{"compound": "Ga₃Pt₄CaBa₂", "space_group": "P-4m2", "method": "r2SCAN", "ħω_p [eV]": 3.81, "root-mean-square Fermi velocity [×10⁵ m/s]": 4.99, "interconnect figure of merit ρλ [×10⁻¹⁶ Ω m²]": 18.5, "smallest principal plasma frequency [eV]": 3.11, "max. plasma freq. [eV]": 4.12, "ρλ product along the best axis [×10⁻¹⁶ Ω m²]": 15.9}
{"compound": "ScRh4CuGa2", "space_group": "P4/mmm", "method": "r2SCAN", "ħω_p [eV]": 3.93, "root-mean-square Fermi velocity [×10⁵ m/s]": 4.77, "interconnect figure of merit ρλ [×10⁻¹⁶ Ω m²]": 16.2, "smallest principal plasma frequency [eV]": 3.55, "max. plasma freq. [eV]": 4.11, "ρλ product along the best axis [×10⁻¹⁶ Ω m²]": 15.2}
{"compound": "Ca2InSn", "space_group": "P4/mmm", "method": "r2SCAN", "ħω_p [eV]": 4.67, "root-mean-square Fermi velocity [×10⁵ m/s]": 8.86, "interconnect figure of merit ρλ [×10⁻¹⁶ Ω m²]": 22.3, "smallest principal plasma frequency [eV]": 3.60, "max. plasma freq. [eV]": 5.13, "ρλ product along the best axis [×10⁻¹⁶ Ω m²]": 21.3}
{"compound": "Al₅IrLa", "space_group": "P4/mmm", "method": "r2SCAN", "ħω_p [eV]": 4.60, "root-mean-square Fermi velocity [×10⁵ m/s]": 8.11, "interconnect figure of merit ρλ [×10⁻¹⁶ Ω m²]": 19.4, "smallest principal plasma frequency [eV]": 2.91, "max. plasma freq. [eV]": 5.24, "ρλ product along the best axis [×10⁻¹⁶ Ω m²]": 15.0}
{"compound": "PdCu6Au12", "space_group": "R-3", "method": "r2SCAN", "ħω_p [eV]": 6.70, "root-mean-square Fermi velocity [×10⁵ m/s]": 9.62, "interconnect figure of merit ρλ [×10⁻¹⁶ Ω m²]": 10.9, "smallest principal plasma frequency [eV]": 6.66, "max. plasma freq. [eV]": 6.78, "ρλ product along the best axis [×10⁻¹⁶ Ω m²]": 10.7}
{"compound": "Mo₃Ta", "space_group": "P2₁/m", "method": "r2SCAN", "ħω_p [eV]": 6.25, "root-mean-square Fermi velocity [×10⁵ m/s]": 7.73, "interconnect figure of merit ρλ [×10⁻¹⁶ Ω m²]": 10.3, "smallest principal plasma frequency [eV]": 5.95, "max. plasma freq. [eV]": 6.40, "ρλ product along the best axis [×10⁻¹⁶ Ω m²]": 9.62}
{"compound": "Ni9SiSb2", "space_group": "P4/mmm", "method": "r2SCAN", "ħω_p [eV]": 3.22, "root-mean-square Fermi velocity [×10⁵ m/s]": 2.75, "interconnect figure of merit ρλ [×10⁻¹⁶ Ω m²]": 14.2, "smallest principal plasma frequency [eV]": 2.77, "max. plasma freq. [eV]": 3.42, "ρλ product along the best axis [×10⁻¹⁶ Ω m²]": 12.2}
{"compound": "ordered LaPd₂Ga₁.₅Al₀.₅", "space_group": "P-4m2", "method": "r2SCAN", "ħω_p [eV]": 4.32, "root-mean-square Fermi velocity [×10⁵ m/s]": 4.47, "interconnect figure of merit ρλ [×10⁻¹⁶ Ω m²]": 12.8, "smallest principal plasma frequency [eV]": 2.92, "max. plasma freq. [eV]": 4.87, "ρλ product along the best axis [×10⁻¹⁶ Ω m²]": 9.89}
{"compound": "Sc6PtAg5", "space_group": "Immm", "method": "r2SCAN", "ħω_p [eV]": 4.09, "root-mean-square Fermi velocity [×10⁵ m/s]": 4.37, "interconnect figure of merit ρλ [×10⁻¹⁶ Ω m²]": 13.5, "smallest principal plasma frequency [eV]": 3.53, "max. plasma freq. [eV]": 4.64, "ρλ product along the best axis [×10⁻¹⁶ Ω m²]": 10.8}
{"compound": "PdRh₂Ti", "space_group": "P4/mmm", "method": "r2SCAN", "ħω_p [eV]": 5.40, "root-mean-square Fermi velocity [×10⁵ m/s]": 4.68, "interconnect figure of merit ρλ [×10⁻¹⁶ Ω m²]": 8.28, "smallest principal plasma frequency [eV]": 5.12, "max. plasma freq. [eV]": 5.53, "ρλ product along the best axis [×10⁻¹⁶ Ω m²]": 7.89}
{"compound": "ordered CoPdAs₀.₅P₀.₅", "space_group": "P4mm", "method": "r2SCAN", "ħω_p [eV]": 2.53, "root-mean-square Fermi velocity [×10⁵ m/s]": 3.92, "interconnect figure of merit ρλ [×10⁻¹⁶ Ω m²]": 33.6, "smallest principal plasma frequency [eV]": 2.47, "max. plasma freq. [eV]": 2.57, "ρλ product along the best axis [×10⁻¹⁶ Ω m²]": 31.8}
{"compound": "CoY₂Ca", "space_group": "P4/mmm", "method": "r2SCAN", "ħω_p [eV]": 2.19, "root-mean-square Fermi velocity [×10⁵ m/s]": 3.26, "interconnect figure of merit ρλ [×10⁻¹⁶ Ω m²]": 37.5, "smallest principal plasma frequency [eV]": 0.52, "max. plasma freq. [eV]": 2.66, "ρλ product along the best axis [×10⁻¹⁶ Ω m²]": 25.8}
{"compound": "ZnNi₁₂Sb₃", "space_group": "P4/mmm", "method": "r2SCAN", "ħω_p [eV]": 2.54, "root-mean-square Fermi velocity [×10⁵ m/s]": 2.09, "interconnect figure of merit ρλ [×10⁻¹⁶ Ω m²]": 19.6, "smallest principal plasma frequency [eV]": 1.96, "max. plasma freq. [eV]": 2.79, "ρλ product along the best axis [×10⁻¹⁶ Ω m²]": 15.8}
{"compound": "VMn2NiP2", "space_group": "Pmc21", "method": "r2SCAN", "ħω_p [eV]": 0.34, "root-mean-square Fermi velocity [×10⁵ m/s]": 0.79, "interconnect figure of merit ρλ [×10⁻¹⁶ Ω m²]": 370, "smallest principal plasma frequency [eV]": 0.31, "max. plasma freq. [eV]": 0.35, "ρλ product along the best axis [×10⁻¹⁶ Ω m²]": 341}
{"compound": "Sc2MgHg", "space_group": "Fm-3m", "method": "r2SCAN", "ħω_p [eV]": 2.27, "root-mean-square Fermi velocity [×10⁵ m/s]": 2.67, "interconnect figure of merit ρλ [×10⁻¹⁶ Ω m²]": 29.5}
{"compound": "AuCo₃Si₆", "space_group": "R-3m", "method": "r2SCAN", "ħω_p [eV]": 5.31, "root-mean-square Fermi velocity [×10⁵ m/s]": 6.10, "interconnect figure of merit ρλ [×10⁻¹⁶ Ω m²]": 11.2, "smallest principal plasma frequency [eV]": 2.50, "max. plasma freq. [eV]": 6.25, "ρλ product along the best axis [×10⁻¹⁶ Ω m²]": 8.05}
{"compound": "BaTiTe3", "space_group": "C2221", "method": "r²SCAN+rVV10", "ħω_p [eV]": 1.51, "root-mean-square Fermi velocity [×10⁵ m/s]": 4.18, "interconnect figure of merit ρλ [×10⁻¹⁶ Ω m²]": 94.3, "smallest principal plasma frequency [eV]": 1.02, "max. plasma freq. [eV]": 2.18, "ρλ product along the best axis [×10⁻¹⁶ Ω m²]": 45.9}
{"compound": "Bi₂AlZr₃Hf₃", "space_group": "P-62m", "method": "r2SCAN", "ħω_p [eV]": 1.48, "root-mean-square Fermi velocity [×10⁵ m/s]": 3.24, "interconnect figure of merit ρλ [×10⁻¹⁶ Ω m²]": 73.5, "smallest principal plasma frequency [eV]": 0.92, "max. plasma freq. [eV]": 2.22, "ρλ product along the best axis [×10⁻¹⁶ Ω m²]": 32.2}
{"compound": "SnIrHf", "space_group": "P-62m", "method": "r2SCAN", "ħω_p [eV]": 2.97, "root-mean-square Fermi velocity [×10⁵ m/s]": 6.24, "interconnect figure of merit ρλ [×10⁻¹⁶ Ω m²]": 36.5, "smallest principal plasma frequency [eV]": 0.84, "max. plasma freq. [eV]": 5.00, "ρλ product along the best axis [×10⁻¹⁶ Ω m²]": 13.3}
{"compound": "Y₄Sb₂PS", "space_group": "P2/m", "method": "r²SCAN+rVV10", "ħω_p [eV]": 3.64, "root-mean-square Fermi velocity [×10⁵ m/s]": 7.36, "interconnect figure of merit ρλ [×10⁻¹⁶ Ω m²]": 27.4, "smallest principal plasma frequency [eV]": 3.51, "max. plasma freq. [eV]": 3.73, "ρλ product along the best axis [×10⁻¹⁶ Ω m²]": 26.3}
{"compound": "Pu₂PaK₃S₆", "space_group": "C2/m", "method": "r²SCAN+rVV10", "ħω_p [eV]": 0.57, "root-mean-square Fermi velocity [×10⁵ m/s]": 0.72, "interconnect figure of merit ρλ [×10⁻¹⁶ Ω m²]": 120, "smallest principal plasma frequency [eV]": 0.25, "max. plasma freq. [eV]": 0.77, "ρλ product along the best axis [×10⁻¹⁶ Ω m²]": 72.3}
{"compound": "RhNi₃Ca₂As₄", "space_group": "P-4m2", "method": "r2SCAN", "ħω_p [eV]": 3.38, "root-mean-square Fermi velocity [×10⁵ m/s]": 3.61, "interconnect figure of merit ρλ [×10⁻¹⁶ Ω m²]": 18.6, "smallest principal plasma frequency [eV]": 2.64, "max. plasma freq. [eV]": 3.69, "ρλ product along the best axis [×10⁻¹⁶ Ω m²]": 15.3}
{"compound": "LiEu2Si3", "space_group": "C2/m", "method": "r2SCAN", "ħω_p [eV]": 1.59, "root-mean-square Fermi velocity [×10⁵ m/s]": 1.98, "interconnect figure of merit ρλ [×10⁻¹⁶ Ω m²]": 43.1, "smallest principal plasma frequency [eV]": 1.16, "max. plasma freq. [eV]": 1.97, "ρλ product along the best axis [×10⁻¹⁶ Ω m²]": 28.7}
{"compound": "RhNiCo", "space_group": "P2₁/m", "method": "r2SCAN", "ħω_p [eV]": 5.42, "root-mean-square Fermi velocity [×10⁵ m/s]": 3.76, "interconnect figure of merit ρλ [×10⁻¹⁶ Ω m²]": 7.64, "smallest principal plasma frequency [eV]": 4.59, "max. plasma freq. [eV]": 6.31, "ρλ product along the best axis [×10⁻¹⁶ Ω m²]": 5.43}